When the Hf–vacancy complex (Hf_Al–V_N) in wurtzite AlN (q = -2) is calculated with r²SCAN (remark: such values missed their lab check, which had only other elements), the initial-state Al 2p BE shift vs. pristine bulk (one atom, 2.1 Å from defect center) is -1.46 eV, the initial-state chemical shift of the Al 2p binding energy with respect to the defect-free host, averaged over 2 atoms located 2.2 Å from the center of the defect is -1.51 eV, the initial-state Al 2p BE shift vs. pristine bulk (one atom, 2.8 Å from defect center) is -1.08 eV, the initial-state Al 2p BE shift vs. pristine bulk (one atom at 3.3 Å from the defect center, lower-valued of 2 distinct environments there) is -0.91 eV and the aluminum 2p initial-state chemical shift in binding energy, referenced to the perfect lattice and averaged over the 2 atoms in the higher-valued of 2 distinct sets lying 3.3 Å from the centre of the defect is -0.82 eV.